Calculations on the WMo2(100) surface (Fmmm) (film thickness 4.7 Å) with r2SCAN yield a mean nearest-neighbor separation of 2.578 Å, an extent of the slab's atomic coordinates along the surface normal of 2.974 Å and a minimum nearest-neighbour distance of 2.507 Å.